[PBEsol] Co5Pt [P2/m, #10]: lattice parameter a = 4.347 Å, lattice parameter b = 2.555 Å, c = 6.127 Å, mass per unit volume = 11.95 g/cm3, ⟨dNN⟩ = 2.455 Å, angle between the a and c axes of the conventional cell = 90.64 °
[PBEsol] NbMoN2 (11-20) surface [P-6m2, #187], 8.8 Å thick: surface energy = 2.0 J/m2
[PBE] scheelite-type SrMoO4 [I41/a], V substituting for Mo, 1 in 4: calculated widest gap in the density of states around EF = 3.382 eV, calculated gap between the highest occupied and lowest unoccupied levels = 0.000 eV
[PBE] InAl3N2P2 [Pm, #6]: volume per atom = 17 Å^3/atom